Calculated properties

According to r²SCAN molecular dynamics, a struck P lattice atom in cubic GaP in F-43m (struck atom bonded to 4 Ga, 144 atoms per cell, 0 K, momentum transfer along [-0.2 -1 -0.57], 29° off the direction to a bonded atom, Ga lying 2.1 Å downrange at a lateral offset of 1.1 Å) has a greatest distance of the primary recoil atom from its original site for an initial kinetic energy of 6.91 eV of 1.09 angstrom, a greatest distance of the primary recoil atom from its original site for an initial kinetic energy of 9.95 eV of 1.69 angstrom, a greatest distance of the primary recoil atom from its original site for an initial kinetic energy of 11.9 eV of 2.15 angstrom, a greatest distance of the primary recoil atom from its original site for an initial kinetic energy of 14.3 eV of 2.54 angstrom, a greatest distance of the primary recoil atom from its original site for an initial kinetic energy of 17.2 eV of 3.38 angstrom and a greatest distance of the primary recoil atom from its original site for an initial kinetic energy of 24.8 eV of 4.05 angstrom. At the r²SCAN molecular dynamics level, a struck O lattice atom in ZnGaInO4 (layered, Ga/Zn-ordered structure, axes b < a < c, bonded to 3 In and 1 Zn, 182-atom cell at 0 K, kicked along [0.54 -0.85 1], 38° from pointing at a bonded neighbour, on a line that passes 0.7 Å from the O atom 4.7 Å ahead) shows a greatest distance of the primary recoil atom from its original site for an initial kinetic energy of 11.9 eV of 2.08 angstrom, a greatest distance of the primary recoil atom from its original site for an initial kinetic energy of 14.3 eV of 2.54 angstrom, a greatest distance of the primary recoil atom from its original site for an initial kinetic energy of 17.2 eV of 3.12 angstrom and a greatest distance of the primary recoil atom from its original site for an initial kinetic energy of 20.6 eV of 5.27 angstrom. According to r²SCAN molecular dynamics, a recoiling O atom in SiO2 (α-quartz structure, bonded to 2 Si, 180-atom cell at 0 K, kicked about 3° off [10-10], 28° from pointing at a bonded neighbour, on a line that passes 0.8 Å from the Si atom 1.4 Å ahead) has a greatest distance of the primary recoil atom from its original site for an initial kinetic energy of 11.9 eV of 1.34 angstrom, a greatest distance of the primary recoil atom from its original site for an initial kinetic energy of 14.3 eV of 1.49 angstrom, a greatest distance of the primary recoil atom from its original site for an initial kinetic energy of 17.2 eV of 1.93 angstrom, a greatest distance of the primary recoil atom from its original site for an initial kinetic energy of 20.6 eV of 2.45 angstrom, a greatest distance of the primary recoil atom from its original site for an initial kinetic energy of 24.8 eV of 2.61 angstrom and a greatest distance of the primary recoil atom from its original site for an initial kinetic energy of 29.7 eV of 2.54 angstrom. At the r²SCAN molecular dynamics level, a struck N lattice atom in cubic BN in F-43m (primary knock-on atom with 4 bonds to B, initial velocity along [0.75 0.4 1], 54° from head-on with a bonded neighbor, aimed 0.9 Å wide of the N atom 2.4 Å ahead, 184-atom system at 0 K) shows a greatest distance of the primary recoil atom from its original site for an initial kinetic energy of 35.7 eV of 3.00 angstrom.